Simulation summary

[r2SCAN meta-GGA] Na2MgGaF7 weberite: CBM effective mass = 0.58 m_0
[r2SCAN meta-GGA] CeTh2N4 (space group Pbam): CBM effective mass = 4.80 m_0